Simulation summary

According to TASK on r2SCAN+rVV10 geometries, a short-circuited Ru(0001)/Hf0.5Zr0.5O2(111)/Ru(0001) capacitor with a polar Pca2_1 film (6 cation planes thick, ordered alloy, hcp Ru strained to fit the film, abrupt single-domain model, polarization counted from cubic fluorite, with Ta in place of all the outermost cations and 1/2 O added for each outermost cation at its top interface, polarized toward the top interface) (remark: the same calculation in HSE06 missed its lab check; the film became distorted at an interface) has an n-type Schottky barrier with polarisation pointing away from the interface of 2.07 eV, an E_C − E_F at the interface that the polarisation points towards of 1.51 eV, a φ_Bp at the interface where P points from the electrode into the film of 3.23 eV and a hole Schottky barrier height with polarization pointing toward the interface of 3.80 eV.

According to PBEsol at r2SCAN's lattice, Mg on Si's site next to a vacancy of N in beta-Si3N4 (P63/m) (charge -1, Cs symmetry) has a mean Mg–N distance (defect Mg to 3 N neighbours) of 1.945 Å.

At the ωB97M(2)//PBE0-D3(BJ) level, the gas-phase reaction Mo(NtBu)2(OtBu)2 → Mo(NtBu)2(OtBu) + OtBu (remark: not checked against measurements) shows a bond dissociation enthalpy (BDE) at 298 K of 403.4 kJ mol⁻¹.

At the r2SCAN on r2SCAN+rVV10 geometries level, an unsupported ultrathin film of alpha-phase Ga2O3 (corundum, R-3c) consisting of 7 cation layers parallel to (10-10) (indexed with a = 5.0 Å, b = 5.0 Å, c = 13.4 Å, no adsorbates) (remark: not checked against measurements) shows a surface formation energy (mean of both faces) of 1.75 J/m2, an energy relative to the bulk β (C2/m) phase of 550.5 meV per cation, an energy of the crystal that it was cut from relative to the bulk β (C2/m) phase of 28.6 meV per cation and an unsigned vacuum potential jump ΔV_vac between opposite faces of 0.00 eV.

According to B3LYP-D4/C-PCM, the aqueous Ge(GeH3)(SiH3)(OH)-SiH3 + HF reaction (Ge–Si cleavage, SiGe cluster model) (microsolvated by 3 additional H2O, c(etchant) = 1 mol/L, direct path without an adduct) (remark: this method missed its lab check; ωB97M-V's barriers for Ge and SiGe are far above those from measured etch rates) has a Gibbs energy change at 25 °C on going from the structure at the foot of the ωB97M-V barrier to the one at its top of 160.0 kJ mol⁻¹.

At the r2SCAN+rVV10 level, a C atom (bonded to 2 H and 2 C) of intact adsorbed EtCOOH on clean α-Al2O3(0001) (0.73 nm⁻² coverage) (remark: at best metastable, as a reacted form is lower) shows an interatomic distance between bonded C and H atoms of 1.09 Å, a min. C-C bond distance of 1.48 Å, a longest C-C bond distance of 1.54 Å and a vertical distance above the highest heavy atom of the adsorbate-free surface of 2.8 Å.

At the r2SCAN on r2SCAN+rVV10 geometries level, a slab model of the orthorhombic Pbcn ZrO2 (110) surface (free-standing, 2 cation layers) (Miller indices referred to a 5.0 × 5.6 × 5.2 Å cell, clean surface, symmetry-constrained) (remark: not checked against measurements; the Pbcn crystal isn't quite a minimum; keeps its phase only while its symmetry is held) shows a surface formation energy (mean of both faces) of 1.43 J/m2, an energy measured from that of the bulk P21/c monoclinic structure of 999.6 meV per cation and an unsigned vacuum potential jump ΔV_vac between opposite faces of 0.00 eV.

At the HSE06 on r2SCAN geometries level, an O atom (neighbours Ga at 1.92 Å (which has 4 O), Zn at 1.96 Å (4 O), In at 2.09 Å (5 O); 1.95 Å from the defect) at an O vacancy (charge +1; the missing O was bonded to 1 In, 2 Ga and 1 Zn; nearest metals Ga at 1.7 Å, Zn at 1.9 Å, In at 2.5 Å, Ga at 2.7 Å and Ga at 3.0 Å) in amorphous In-Ga-Zn-O (In:Ga:Zn = 1:3:6) (remark: not checked against measurements; a learned potential made the glass; it may ionize in a larger cell; this form is never the stable one in HSE06) shows a one-third of the trace of the ¹⁷O hyperfine tensor of -115 MHz, a principal value of A(¹⁷O) with the smallest magnitude of -107 MHz, an intermediate-magnitude principal value of the ¹⁷O hyperfine tensor of -108 MHz and a largest-magnitude ¹⁷O A-tensor principal component of -131 MHz.

According to transition-state theory on rev-vdW-DF2//r2SCAN+rVV10 (no better than guessing on published processes), the initial uptake of tetrakis(dimethylamido)hafnium after the inhibitor acetic acid (100 Pa; a layer with a one-molecule gap in each cell wherever it stays) on W(110) (clean) vs. a-Al2O3 (7.2 OH nm⁻²) (gas-phase precursor at a pressure of 10 Pa) (remark: this method missed its lab check on sticking probabilities; first steps on ideal surfaces, not a film's selectivity; one patch of a glass that a learned potential made; the slab has a lower form; this approach missed its lab check on selectivity; uptake on Al2O3 may be too low; uptake on W(110) is rough) has a decadic logarithm of the uptake rate ratio r(W(110))/r(Al2O3) at 150 °C of -9.7 and a decadic logarithm of the uptake rate ratio r(W(110))/r(Al2O3) at 250 °C of -7.9.

According to r2SCAN+rVV10, Au adatom on a free-standing 1T-TiS2 monolayer with a nearest-neighbour S divacancy across the layer, one vacancy in the top and one in the bottom face (at the highest point of the minimum-energy path through the sheet) (remark: the spin state depends on the k-mesh) has a Hirshfeld magnetic moment of Au of 0.01 μB and a net magnetic moment (spin) of 2.73 μB.

According to scalar-relativistic ωB97M-V, an isolated pair of neutral Mn and In atoms (lowest electronic state found, classical scattering by the repulsive part of the potential, by centre-of-mass energy) (remark: not checked against measurements) has a cross section for momentum transfer at an energy of 100 eV of 4.49 Å², a cross section for momentum transfer at an energy of 300 eV of 2.70 Å², a cross section for momentum transfer at an energy of 1000 eV of 1.43 Å² and a cross section for momentum transfer at an energy of 3000 eV of 0.761 Å².

According to PBE0-D3(BJ)/SMD//B3LYP-D4 with 12 explicit outer waters, the aqueous equilibrium [Cu(H2O)6]²⁺ + H2PO4⁻ ⇌ [Cu(H2PO4)(H2O)4]⁺ + 2 H2O (ligand, in any protonation state: phosphate) (remark: the same calculation in ωB97M-V/SMD missed its lab check; the method's mean absolute error on like measurements is 2.2 log units) has a decadic logarithm of the complexation constant at 25 °C of 1.4.

At the scalar-relativistic LDA level, the isolated neutral Zr–Cs diatomic system (lowest-energy state found, separate α and β spatial orbitals) (remark: unlike r2SCAN's) shows a net unpaired electron count at an internuclear distance of 1.3 Å of 1, a net unpaired electron count at an internuclear distance of 1.4 Å of 3, a net unpaired electron count at an internuclear distance of 1.5 Å of 3, a net unpaired electron count at an internuclear distance of 1.6 Å of 3, a net unpaired electron count at an internuclear distance of 2.6 Å of 3 and a net unpaired electron count at an internuclear distance of 2.8 Å of 3.

According to LAK on r2SCAN geometries, an O atom (bonded to 1 In and 2 Ga; to 1 In and 3 Ga without the defect; 2.20 Å from the defect) at an O vacancy holding two H (charge +2; as one H on metal and a hydroxyl; the missing O was bonded to 1 In and 2 Ga; nearest metals In at 2.0 Å, Ga at 2.2 Å, Ga at 2.2 Å, Ga at 3.2 Å and In at 3.3 Å) in In-Ga-O in the amorphous phase (In:Ga at. ratio 1:1) (remark: such values missed their lab check; a learned potential made the glass; the structure isn't a minimum in HSE06) has an electric quadrupole coupling constant C_Q of the O-17 nucleus of 4.01 MHz.

According to PBEsol on r2SCAN+rVV10 geometries, a free-standing Hf0.5Zr0.5O2 slab (parent phase: tetragonal P42/nmc, orientation: (110), cation layers: 6) (indexed on a 3.6 × 3.6 × 5.2 Å cell, Hf and Zr in alternate planes, with 1 × (3 O replaced by 2 N) on each face per 26 Å² cell) (remark: not checked against measurements; the film left that phase as it relaxed, and what it became depends on the search) has a slab excess energy over the bulk crystal and isolated NH3 and H2O at 0 K, divided by the combined area of both faces of 4.199 J/m2, a formation energy relative to bulk monoclinic P21/c and gas-phase NH3 and H2O at 0 K of 1252.3 meV per cation, a reaction energy ΔE of the bare slab with NH3, giving off H2O, per 3 O removed and 2 N incorporated (ΔE < 0 favourable) of 3.825 eV and an unsigned vacuum potential jump ΔV_vac between opposite faces of 0.04 eV.

At the r2SCAN-D4//ωB97X-D3(BJ) level, the gas-phase dissociative electron attachment e⁻ + ScH(vinyl)2 → Sc(vinyl)2 + H⁻ (remark: not checked against measurements) shows a minimum energy thermochemically required for the reaction at 0 K of 2.41 eV.

According to ωB97X-D3(BJ), gaseous PtF6 has a magnitude of the dipole moment of 0.00 D.

At the r2SCAN level, near-interfacial V_O defect containing 2 added H atoms, a-HfO2 on a-InGa3Zn2O8 (0.2 angstroms inside the HfO2 (amorphous) from interface 1) (remark: one site in one model; one charge is only metastable; the passivant doesn't stay bonded at the defect; the same calculation in HSE06 missed its lab check) shows an E_t − E_v (+4/+2), a-InGa3Zn2O8 of 2.44 eV.

At the B3LYP-D4/C-PCM with no outer waters level, [VOCl(OH)3]²⁻(aq) (distorted trigonal bipyramidal, doublet) shows a length of the V–Cl bond of 2.520 Å, a V–O(oxo) bond distance of 1.634 Å, a shortest V–O(hydroxide) distance of 1.924 Å and a greatest vanadium–oxygen distance to coordinated OH⁻ of 1.935 Å.

At the HISS level, near-interfacial V_O defect containing 2 added H atoms, a-HfO2 on a-In2O3 (6.5 angstroms inside the In2O3 (amorphous) from interface 1) (remark: one site in one model; a lower structure may be missing; includes a wider rearrangement of the stack; not checked against measurements) shows a binding energy of 2 H relative to free atoms (positive = bound), in charge state +2 before and after of 5.80 eV.

At the r2SCAN ΔSCF on r2SCAN+rVV10 geometries level, a surface Ru atom (bonded to 6 Al and 4 Ru, and to Cl and Al of the adsorbate; 0.1 Å above the adsorbate-free surface's top heavy atom; one of 2 alike) beside intact adsorbed AlMeCl2 on clean (110) surface of RuAl (1.00 nm⁻² coverage) (remark: its lab check passed, but had no case like this; its calibration, in a metal, may not carry over; at best metastable, as a reacted form is lower) shows a Ru 3d5/2 binding energy (referenced to the Fermi level, calibrated to one measured line) of 278.81 eV.

According to PBEsol, NdAlO3 (perovskite) (equilibrium Pnma lattice, pseudocubic a, b, c from shortest to longest, single domain under constant strain at 0 K) (remark: functionals give different space groups) has a smallest principal component of the static permittivity tensor of 19.3, a median eigenvalue of the static permittivity tensor ε_s of 20.4 and a static relative permittivity ε_r (maximum principal value) of 26.7.

At the r2SCAN+rVV10 level, AlEt3 adsorbed on bare Si0.5Ge0.5(100), with buckled dimers (p(2×2)) (molecularly adsorbed at 0.82 per nm²) (remark: one random arrangement of the alloy; at best metastable, as a reacted form is lower in r2SCAN+rVV10) shows a deformation energy of the surface of 0.16 eV, an adsorbate preparation energy of 0.54 eV, an E_int between the deformed adsorbate and surface of -2.07 eV and an E_ads,nl (nonlocal dispersion part of the adsorption energy) of -0.49 eV.

At the r2SCAN level, Sn at the Cu/TiN coincidence phase boundary with (111) planes facing each other and N-terminated TiN (area per solute 0.66 nm², supercell with 4:3 surface cells, rotation angle 30°, in-plane strains in TiN of -2.4% and -2.4%) (remark: this method missed its lab check; an idealized interface, with no sites tried inside the TiN) shows a change in Griffith work of interfacial separation per solute atom (Rice-Wang, negative if embrittling), solute on the copper fracture surface of -1.58 eV and a change in work of separation per area for cleavage that leaves the solute on copper of -0.38 J/m2.